First-principles data

r²SCAN+D3(BJ)-ATM gives the (101) surface of Lu2BiO2 [I4/mmm] (7.2 Å film) a N(E) within ~0.2 eV of EF of 0.199 states/eV per atom.